Simulation summary

transition-state theory on HSE06-D3(BJ)//r²SCAN+rVV10 gives the reaction [C11H19O2]* + Mo(CO)6 → [C11H19O2]Mo(CO)5* + CO at a full inhibitor layer of 2,2,6,6-tetramethyl-3,5-heptanedione (enol) (bound by Hthd + OH* → C11H19O2* + H2O; 1.4 per nm²) on amorphous SiO2 with 4.1 OH per 100 Å² of surface (supercell area 1.45 nm², p_gas = 10 Pa) (remark: not checked against measurements; an unconfirmed saddle; one patch of a glass that a learned potential made; the reference layer relaxed to a lower form; the slab has a lower form; with estimated vibrations) a log10 of the rate constant from the adsorbed state in s⁻¹ at 250 °C of -8.1. B2GP-PLYP-D3(BJ)//ωB97X-D3(BJ) gives the Cl⁻ + RuCl3⁺ ion-pair channel of gas-phase RuCl4 under electron impact (remark: not checked against measurements; a ground state's spin is unsure) a 0 K thermochemical limit for the reaction of 8.40 eV.